First-principles data

The (010) surface of FeBi2SnO6 [P21/c] (12.0 Å film) was studied in PBEsol+U, where its electron affinity (EA) equals 3.5 eV.
A neutral H interstitial in wurtzite CdTe [P63mc] (36-site supercell, μ_Te at the Te-rich limit) was studied in optB88-vdW (remark: doubtful: it includes the strain energy of another functional's geometry), where its formation energy equals 1.8 eV.